Computed values

With r²SCAN+D3(BJ), we obtain for HfSnS2Se2 (space group P3m1) a calculated electronic band gap of 0.99 eV.
Calculations on InScO3 (space group P63/mmc) (+1% biaxial strain in the (0001) plane) with r²SCAN0 yield a calculated electronic band gap of 4.95 eV.
With HSE06@PBE, we obtain for Sr2SnZrO6 (space group Amm2) a calculated electronic band gap of 3.96 eV.
With HSE06@PBE, we obtain for an isolated sheet of GeSe (germanium(II) selenide) (+0.75% uniaxial strain along the shortest lattice vector) a calculated electronic band gap of 1.25 eV.
Calculations on Hf3ZrO8 (space group P1) ((001) in-plane biaxial strain of -1.5%) with HSE06@PBE yield a calculated electronic band gap of 6.19 eV.
Calculations on In2Sn2O7 (space group C2/m) (pressurized to 6 GPa) with rSCAN yield a calculated electronic band gap of 1.99 eV.
Calculations on AgCdVO4 (space group Pnma) (-1.2% uniaxial strain parallel to [001]) with PBE yield a calculated electronic band gap of 1.85 eV.
With HSE06@PBE, we obtain for InGaAl2P4 (space group Pm) a calculated electronic band gap of 2.08 eV.